With HSE06 hybrid DFT, we obtain for In on Al's site near the interface of amorphous Al2O3 on amorphous InGaZn4O7 (0.9 Å into the amorphous Al2O3 from interface 1, at a site bonded to 4 O) (remark: one site in one model) a net spin moment (charge state 0) of 0.00 μB, a length of the In atom's shortest bond, to O (charge state 0) of 2.007 Å and an intrinsic atomic orbital (IAO) charge of the In atom (charge state 0) of 1.27 e.
With HSE06 hybrid DFT, we obtain for an O vacancy near the interface of a Hf$_{0.5}$Zr$_{0.5}$O$_2$ and SiO$_2$ bilayer on Si(001), Hf$_{0.5}$Zr$_{0.5}$O$_2$ outermost (2.6 Å into the amorphous SiO2 from interface 3, the second interface of SiO2 with Hf0.5Zr0.5O2, at a site bonded to 1 Hf + 1 Si) (remark: one site in one model) a net spin moment (charge state +2) of 0.00 μB and a shortest distance across the vacancy, Si-Hf (charge state +2) of 4.60 Å.
With HSE06 hybrid DFT, we obtain for a Si vacancy near the interface of SiO2 on Si(001) under 1.5% biaxial tension (2.1 Å into the Si from interface 1, Si coordination 4) (remark: one site in one model; the defect moves or rebonds away from this site) a net spin moment (charge state 0) of 0.00 μB and a shortest distance across the vacancy, Si-Si (charge state 0) of 2.41 Å.
With HSE06 hybrid DFT, we obtain for substitutional Si on the C site near the SiO$_2$/4H-SiC(1$\bar{1}$00) interface (distance to interface 1 = 0.2 Å, in a-SiO$_2$, nearest neighbors 1 × O, 3 × Si) (remark: one site in one model) a net spin moment (charge state +1) of 1 μB, a length of the Si atom's shortest bond, to O (charge state +1) of 1.616 Å, an intrinsic atomic orbital (IAO) charge of the Si atom (charge state +1) of 0.54 e and a largest Hirshfeld spin of one atom, on Si (charge state +1) of 0.28 μB.
With HSE06 hybrid DFT, we obtain for the oxygen vacancy with 2 neighboring O replaced by 2 N near the interface between amorphous SiO$_2$ and amorphous InGaZnO$_4$ (model 2) (0.5 Å from interface 2 on the amorphous InGaZnO$_4$ side) (remark: one site in one model; the defect moves or rebonds away from this site) a net spin moment (charge state +2) of 0.00 μB.
Calculations on the W_S + V_S pair on opposite faces of a free-standing 2H-WS$_2$ monolayer with HSE06 hybrid DFT (remark: such sites, shapes and spins missed their lab check) yield a net spin moment (charge +2) of 0.0 μB, a net spin moment (charge +1) of 1 μB, a net spin moment (charge 0) of 0.0 μB and a net spin moment (charge -1) of 1 μB.
With HSE06 hybrid DFT, we obtain for interstitial-type H defect near the boundary of non-crystalline HfO$_2$ on non-crystalline SiO$_2$ (0.5 Å deep in the amorphous SiO$_2$ measured from interface #2, number of bonds: 1 to O for charge +1 e, 1 to Si for charge -1 e) (remark: one site in one model) a net spin moment (charge state +1) of 0.00 μB, a length of the H atom's shortest bond, to O (charge state +1) of 0.983 Å and an intrinsic atomic orbital (IAO) charge of the H atom (charge state +1) of 0.40 e.
With HSE06 hybrid DFT, we obtain for Ta substituting for Mo in free-standing monolayer 2H-MoSe$_2$ (remark: such sites, shapes and spins missed their lab check) a net spin moment (charge +1) of 0.0 μB, a distance from the Ta atom to its nearest neighbour, Se (charge +1) of 2.53 Å, a net spin moment (charge 0) of 1 μB, a distance from the Ta atom to its nearest neighbour, Se (charge 0) of 2.53 Å, a Bader charge of the Ta atom (charge 0) of 1.68 e and a net spin moment (charge -1) of 0.0 μB.
With HSE06 hybrid DFT, we obtain for a Ga dangling bond (backed by three N) with added H near the interface of Al2O3 on Al0.25Ga0.75N(0001) (depth 0.8 Å in the Al$_{0.25}$Ga$_{0.75}$N, Ga-polar (0001) face against Al$_2$O$_3$, interface 1) (remark: one site in one model; the passivant doesn't stay bonded at the defect; the defect moves or rebonds away from this site) a net spin moment (charge state +1) of 1 μB and a largest Hirshfeld spin of one atom, on Ga (charge state +1) of 0.39 μB.
Calculations on an O vacancy with added H near the interface of orthorhombic Hf0.5Zr0.5O2(100) on amorphous SiO2 (orthorhombic Hf$_{0.5}$Zr$_{0.5}$O$_2$ side, distance to interface 1 = 0.7 Å) with HSE06 hybrid DFT (remark: one site in one model) yield a net spin moment (charge state 0) of 1 μB, a length of the H atom's shortest bond, to Hf (charge state 0) of 1.998 Å, an intrinsic atomic orbital (IAO) charge of the H atom (charge state 0) of -0.33 e and a largest Hirshfeld spin of one atom, on Zr (charge state 0) of 0.61 μB.
Calculations on V_O with added H near the a-HfO$_2$/a-In$_3$GaZn$_2$O$_8$ interface (2.0 Å from interface 1 on the amorphous HfO$_2$ side) with HSE06 hybrid DFT (remark: one site in one model; the passivant doesn't stay bonded at the defect; its depth differs with its charge) yield a net spin moment (charge state +3) of 0.00 μB, a length of the H atom's shortest bond, to O (charge state +3) of 0.973 Å and an intrinsic atomic orbital (IAO) charge of the H atom (charge state +3) of 0.36 e.
With HSE06 hybrid DFT, we obtain for oxygen vacancy with 2 incorporated chlorine atoms near the interface of amorphous Al$_2$O$_3$ on amorphous InGaZnO$_4$ (0.2 Å from interface 1 on the amorphous InGaZnO$_4$ side) (remark: one site in one model) a net spin moment (charge state +1) of 1 μB and a largest Hirshfeld spin of one atom, on O (charge state +1) of 0.64 μB.
With HSE06 hybrid DFT, we obtain for In adatom on freestanding monolayer 1T-SnS$_2$ (remark: a carrier spreads over the cell; such sites, shapes and spins missed their lab check) a net spin moment (charge 0) of 1 μB, a distance from the In atom to its nearest neighbour, S (charge 0) of 2.97 Å, a height of the In atom above the sheet's outer atomic plane (charge 0) of 2.13 Å and a Bader charge of the In atom (charge 0) of 0.72 e.
With HSE06 hybrid DFT, we obtain for Y_ad on free-standing ML 2H-MoTe$_2$ (remark: such sites, shapes and spins missed their lab check) a net spin moment (charge +2) of 1 μB, a distance from the Y atom to its nearest neighbour, Te (charge +2) of 2.89 Å, a height of the Y atom above the sheet's outer atomic plane (charge +2) of 1.98 Å, a Bader charge of the Y atom (charge +2) of 1.49 e, a net spin moment (charge +1) of 2 μB and a distance from the Y atom to its nearest neighbour, Te (charge +1) of 2.88 Å.
Calculations on O interstitial near the SiO$_2$/Si$_3$N$_4$ interface (2.4 Å inside a-Si$_3$N$_4$ from interface 1, Si coordination number 2 (q = 0) and 2 (q = -2)) with HSE06 hybrid DFT (remark: one site in one model) yield a net spin moment (charge state -1) of 1 μB, a length of the O atom's shortest bond, to Si (charge state -1) of 1.609 Å, an intrinsic atomic orbital (IAO) charge of the O atom (charge state -1) of -0.92 e and a largest Hirshfeld spin of one atom, on N (charge state -1) of 0.66 μB.
With HSE06 hybrid DFT, we obtain for substitutional N on a threefold-coordinated Si site with three Si neighbors near the Al$_2$O$_3$/Si(001) interface (0.9 Å into the silicon from its upper (001) interface with Al$_2$O$_3$ (interface 1)) (remark: one site in one model) a net spin moment (charge state 0) of 0.00 μB, a length of the N atom's shortest bond, to Si (charge state 0) of 1.826 Å and an intrinsic atomic orbital (IAO) charge of the N atom (charge state 0) of -0.97 e.